monoclinic YVO$_3$ (C2/c, No. 15) by r²SCAN+U => distance to the convex hull 50 meV per atom, volumetric mass density 5.46 g/cm3
Al2GeO4(OH)2 (C2/c) by r²SCAN => distance to the convex hull 7 meV per atom, cohesive energy (E$_{coh}$) 5.28 eV/atom, volumetric mass density 3.81 g/cm3